Simulation summary

[DD-PBE0] Cl occupying the oxygen site in underdense a-InGaZnO4 (ρ = 5.53 g cm⁻³), O site, original bond lengths Zn–O 2.07 Å, In–O 2.09 Å, In–O 2.15 Å, Zn–O 2.17 Å (remark: a learned potential made the glass; not checked against measurements; one site in one model): transition level ε(+/-) measured down from the CBM = -0.01 eV